Q: What does HSE06 ΔSCF on r²SCAN geometries give for a Zn atom (neighbours O at 1.87, 1.97 and 2.03 Å; H at 1.63 Å; nearest metal Zn at 2.60 Å; 1.63 Å from the defect) at an O vacancy holding one H (charge -1; as H on metal; the missing O was bonded to 2 In and 2 Zn; nearest metals Zn at 2.0 Å, Zn at 2.1 Å, In at 2.1 Å, In at 2.3 Å and In at 3.7 Å) in amorphous 5:1:6 indium-gallium-zinc oxide (remark: not checked against measurements; a learned potential made the glass; metals trap two of the electrons, and in HSE06 such forms are almost never as stable as charge +1; includes a lasting rearrangement of the glass; without the cell's charged background, about 0.2 eV higher per unit of positive charge)?
A: The Zn 2p core-level shift (CLS) from the mean Zn binding energy in the pristine film is 0.16 eV.

Q: What does HSE06 ΔSCF on r²SCAN geometries give for a Zn atom (with a share of the trapped electrons; neighbours O at 1.85, 1.88 and 1.95 Å; nearest metal In at 2.89 Å; 3.29 Å from the defect) at an O vacancy (charge 0; the missing O was bonded to 2 Ga and 1 Zn; nearest metals In at 2.1 Å, Zn at 2.1 Å, Ga at 2.2 Å, Ga at 2.9 Å and In at 3.2 Å) in amorphous InGaZnO4 (a-InGaZnO4) (remark: not checked against measurements; a learned potential made the glass)?
A: The Zn 2p core-level shift (CLS) from the mean Zn binding energy in the pristine film is 0.40 eV.